DFT results

| formula | theory | remark | point-defect segregation energy from bulk RuAl (negative if exothermic) [eV] |
|---|---|---|---|
| diffusion of V_Ru along the Σ3 (112) symmetric tilt grain boundary with a [1-10] tilt axis in CsCl-type RuAl | PBEsol | not checked against measurements | -0.19 |